Q: What does r2SCAN+rVV10 give for an inhibitor layer of butanethiol (bound by BuSH + OH* → C4H9S* + H2O) on amorphous HfO$_2$ film surface with an areal OH density of 6.7/nm² (1.19 nm² supercell) (remark: this method missed its lab check on layers' densities and losses; one patch of a glass that a learned potential made)?
A: The reaction energy per added molecule (from 0 to 0.8 per nm²) is -0.20 eV, the reaction energy per added molecule (from 0.8 to 1.7 per nm²) is -0.12 eV, the reaction energy per added molecule (from 1.7 to 2.5 per nm²) is -0.07 eV, the reaction energy per added molecule (from 2.5 to 3.3 per nm²) is -0.09 eV and the reaction energy per added molecule (from 3.3 to 4.2 per nm²) is 0.57 eV.

Q: What does ωB97M-V//r2SCAN+rVV10 give for an inhibitor layer of aniline (bound by aniline + OH* → C6H6N* + H2O) on amorphous SiO2 with 4.1 OH per nm² (1.45 nm² cell) (remark: r2SCAN+rVV10 missed its lab check on layers' densities and losses; one patch of a glass that a learned potential made; the slab has a lower form; this layer may not form)?
A: The reaction energy per added molecule (from 0 to 0.7 per nm²) is 0.01 eV, the reaction energy per added molecule (from 0.7 to 1.4 per nm²) is 0.02 eV, the reaction energy per added molecule (from 1.4 to 2.1 per nm²) is 0.03 eV and the reaction energy per added molecule (from 2.1 to 2.8 per nm²) is 0.19 eV.